According to r2SCAN+rVV10, the removal of one surface atom as SiH3(g) on clean (2×2) adatom-reconstructed Si(111) surface, with rest atoms, after uptake of 11.7 H atoms/nm² (1.53 nm² surface cell) (remark: not checked against measurements; a rebuilt layer, which a real surface needn't reach; an upper bound) has a minimum removal energy over the sites sampled, any ligands coming from the surface of 3.01 eV.

At the HSE06//r2SCAN+rVV10 level, the removal of one surface atom as H2O(g) on restructured, hydroxylated h-La2O3(0001) surface bearing OH, after uptake of 3.3 HCl molecules per nm² (1.20 nm² surface cell) (remark: not checked against measurements; a rebuilt layer, which a real surface needn't reach; an upper bound) shows a minimum removal energy over the sites sampled, any ligands coming from the surface of 1.29 eV.